Computed values

With rev-vdW-DF2, we obtain for the surface reaction C2H6_ads → C2H5_ads + H_ads on single-crystal Ru(10-15) (remark: this method missed its lab check) an Ea from the adsorbed reactant of 0.41 eV and a transition-state energy referenced to the vapour-phase reactant of -0.06 eV. Calculations on the reaction Al(hfac)I* → AlI* + hfac* on Al-terminated θ-CuAl2(001) (hfac: hexafluoroacetylacetonate) with RPBE//rev-vdW-DF2 (remark: the saddle has no imaginary mode on a rigid slab) yield an Ea from the adsorbed reactant of 0.75 eV. With optB88-vdW//rev-vdW-DF2, we obtain for AlH2* → AlH* + H* on the Al-terminated Al3Ta(110) surface (remark: the same calculation in rev-vdW-DF2 missed its lab check; the saddle has no imaginary mode on a rigid slab; the top lies below the separated reactants or products) an Ea from the adsorbed reactant of 0.47 eV. Calculations on the reaction CF2* → CF* + F* on Ir(111) with r²SCAN+rVV10//rev-vdW-DF2 (remark: the same calculation in rev-vdW-DF2 missed its lab check) yield an Ea from the adsorbed reactant of 0.32 eV. With optB88-vdW//rev-vdW-DF2, we obtain for the reaction CH3NH(a) → CH3N(a) + H(a) on RhSi(011) in the MnP structure with Si termination (axes b < a < c) (remark: the same calculation in rev-vdW-DF2 missed its lab check) an Ea from the adsorbed reactant of 1.73 eV. With RPBE//rev-vdW-DF2, we obtain for cleavage of the bond between Ti and the CH3CH(CH2)CH3 ligand in Ti(CH3CH(CH2)CH3)Br3* giving TiBr3* and CH3CH(CH2)CH3* on Al-terminated γ-TiAl(110) an Ea from the adsorbed reactant of 0.30 eV. Calculations on the reaction MoF* → Mo* + F* on Mo(110) precovered with 10.7 F per nm² (1.12 nm² cell) with rev-vdW-DF2 (remark: this method missed its lab check on clean surfaces' barriers; the layer rearranges into a higher form than its reference, and a lower one may exist; the layer has a lower arrangement that the search missed; the saddle has no imaginary mode on a rigid slab) yield an Ea from the adsorbed reactant of 0.48 eV and an Ea of the reverse step, with the products adsorbed apart as the reference of 0.34 eV. With RPBE//rev-vdW-DF2, we obtain for the surface reaction WOF3_ads → WOF2_ads + F_ads on single-crystal W(110) an Ea from the adsorbed reactant of 0.76 eV. Calculations on the CH2CHCH* → C2H2* + CH2* step on the Ni-terminated (100) facet of δ-Ni2Si, indexed with b < a < c with optB88-vdW//rev-vdW-DF2 (remark: the same calculation in rev-vdW-DF2 missed its lab check; the surface itself rearranges) yield an Ea from the adsorbed reactant of 1.24 eV. With optB88-vdW//rev-vdW-DF2, we obtain for the surface reaction BF2_ads → BF_ads + F_ads on single-crystal Rh(211) (remark: the same calculation in rev-vdW-DF2 missed its lab check) an Ea from the adsorbed reactant of 0.84 eV. With r²SCAN+rVV10//rev-vdW-DF2, we obtain for the reaction W(N(CH3)2)* → W(CH3NCH2)* + H* on Si-terminated tetragonal WSi2(112) (remark: the same calculation in rev-vdW-DF2 missed its lab check; the barrier may be too low, as DFT didn't follow the whole path) an Ea from the adsorbed reactant of 0.93 eV. With r²SCAN+rVV10//rev-vdW-DF2, we obtain for the reaction Al(N(CH3)2)3* → Al(N(CH3)2)2* + N(CH3)2* on Al/Rh-terminated RhAl(110) precovered with 12.4 F per nm² (1.77 nm² cell) (remark: the same calculation in rev-vdW-DF2 missed its lab check on clean surfaces' barriers; the surface itself rearranges; the layer rearranges into a higher form than its reference, and a lower one may exist; an adsorbed state may be short-lived; the layer has a lower arrangement that the search missed; the layer rearranges into a lower form than its reference; may include a further rebuilding of the surface) an Ea from the adsorbed reactant of 0.37 eV. With rev-vdW-DF2, we obtain for the reaction Mo((CH3)3CN)2* → Mo((CH3)3CN)* + (CH3)3CN* on Si-terminated Mo3Si(110) (remark: this method missed its lab check) an Ea from the adsorbed reactant of 1.20 eV. Calculations on Ta(NH2)F* → Ta(NH2)* + F* on the N-terminated ε-TaN(10-11) surface with rev-vdW-DF2 (remark: this method missed its lab check) yield an Ea from the adsorbed reactant of 1.06 eV. Calculations on the formation of Mo(HCl)(NH)Cl* from Mo(NH2)Cl2* on the Mo/N-terminated (001) surface of β-Mo2N with rev-vdW-DF2 (remark: this method missed its lab check; only an estimate, as no saddle converged) yield an Ea from the adsorbed reactant of 2.25 eV. Calculations on the reaction CH3CH2C* → CH3CHC* + H* on Si-terminated ZrSi2(021) (axes c < a < b) with RPBE//rev-vdW-DF2 yield an Ea from the adsorbed reactant of 0.98 eV. Calculations on the reaction Si2Cl6* → 2 SiCl3* on Si-terminated hexagonal MoSi2(10-11) with r²SCAN+rVV10//rev-vdW-DF2 (remark: the same calculation in rev-vdW-DF2 missed its lab check; a lower path, on which other bonds change too, may exist; only an estimate, as no saddle converged) yield an Ea from the adsorbed reactant of 1.56 eV and a transition-state energy referenced to the vapour-phase reactant of 1.00 eV. With r²SCAN+rVV10//rev-vdW-DF2, we obtain for HCO* → CO* + H* on Ru/Si-terminated RuSi(110) with the CsCl structure (remark: the same calculation in rev-vdW-DF2 missed its lab check; the saddle is mainly another motion than the bond's breaking) an Ea from the adsorbed reactant of 0.42 eV. Calculations on C54-TiSi2(111), Si-terminated: cyclo[CH(SiI3)CHCHCHCH]* → cyclo[CH(SiI2)CHCHCHCH]* + I* with RPBE//rev-vdW-DF2 (remark: the barrier may be too low, as DFT didn't follow the whole path; the reactant is unbound in this method, so this means little) yield an Ea from the adsorbed reactant of 0.66 eV. Calculations on SiH2N(CH3)2* → N(CH3)2* + SiH2* on Si-terminated Mo5Si3(110) with RPBE//rev-vdW-DF2 yield an Ea from the adsorbed reactant of 1.03 eV. Calculations on the reaction star-C4* → CCC* + C* on Al/Co-terminated CoAl(110) (star-C4: three bare carbon atoms around a fourth) with RPBE//rev-vdW-DF2 (remark: the program warned about an electronic state) yield an Ea from the adsorbed reactant of 0.67 eV. With RPBE//rev-vdW-DF2, we obtain for the reaction Ni(dmap)* → Ni(CH3N(CH3)CH2C(CH3)O)* + H* on Ni/Si-terminated NiSi(111) (dmap: 1-dimethylamino-2-propoxide) (remark: the barrier may be too low, as DFT didn't follow the whole path) an Ea from the adsorbed reactant of 1.97 eV. With optB88-vdW//rev-vdW-DF2, we obtain for the reaction cod* → cyclo[CH2CH2CHCHCH2CHCHCH]* + H* on Si-terminated PtSi(011) (axes b < a < c) (cod: 1,5-cyclooctadiene) (remark: the same calculation in rev-vdW-DF2 missed its lab check) an Ea from the adsorbed reactant of 1.22 eV and a transition-state energy referenced to the vapour-phase reactant of -0.76 eV. Calculations on the surface reaction CH3C(O)CHO_ads → CH3C(CH)O_ads + O_ads on single-crystal Cu(111) with RPBE//rev-vdW-DF2 (remark: the reactant is unbound in this method, so this means little) yield an Ea from the adsorbed reactant of 1.37 eV. With r²SCAN+rVV10//rev-vdW-DF2, we obtain for the elementary step Ti(NH2)Br* → Ti(NH2)* + Br* at the N/Ti-terminated (100) surface of TiN (remark: the same calculation in rev-vdW-DF2 missed its lab check) an Ea from the adsorbed reactant of 1.53 eV.